formula & symmetry & method & result \\
\hline
Cs3CoBr5 & I4/mcm & r2SCAN+U+rVV10 & hole mass (in the ab plane) 3.1 m_e; hole mass (along c) 14 m_e \\
RhPoBr & C2/m & r2SCAN+rVV10 & hole mass (at 3° from a) 0.50 m_e; hole mass (along b) 1.8 m_e; hole mass (at 3° from the normal to the ab plane) 2.1 m_e \\
Ba$_4$FeTaO$_8$ & Cmmm, orthorhombic & r2SCAN+U & hole mass (along c) 8.8 m_e; hole mass (along a) 9.6 m_e; hole mass (along b) 38 m_e \\
C$_{20}$H$_{12}$F$_6$O$_4$ & P-1, triclinic & r2SCAN+rVV10 & hole mass (at 2° from a) 5.6 m_e; hole mass (at 14° from the normal to the ac plane) 26 m_e \\
AgSbOSe & P4/nmm, tetragonal & r2SCAN meta-GGA & hole mass (in the ab plane) 0.27 m_e; hole mass (along c) 0.78 m_e \\
CsIrZnH6 & P312 & r2SCAN meta-GGA & hole mass (in the ab plane) 1.2 m_e; hole mass (along c) 3.3 m_e \\
ZnIn2Te2Se2 & C2 & r2SCAN+rVV10 & hole mass (at 2° from a) 0.14 m_e; hole mass (along b) 0.83 m_e; hole mass (at 2° from the normal to the ab plane) 6.2 m_e \\
Ba4PSe2Br & P2/m & r2SCAN+rVV10 & hole mass (along b) 0.37 m_e; hole mass (along [101]) 1.1 m_e; hole mass (along [10−1]) 5.5 m_e \\
rutile nickel fluoride & P4$_2$/mnm, tetragonal & r2SCAN+U & hole mass (in the ab plane) 3.0 m_e; hole mass (along c) 1.8 m_e \\
Na4Ho3TmSe8 & R-3m & r2SCAN+rVV10 & hole mass (in the ab plane) 0.52 m_e; hole mass (along c) 3.0 m_e \\
Rb$_3$Bi$_2$Cl$_9$ & P321, trigonal & r2SCAN+rVV10 & hole mass (in the ab plane) 2.9 m_e; hole mass (along c) 0.65 m_e \\
CsNpBr$_6$ & C2/c, monoclinic & r2SCAN+rVV10 & hole mass (along b) 6.7 m_e; hole mass (at 3° from the normal to the ab plane) 11 m_e; hole mass (at 3° from a) 16 m_e \\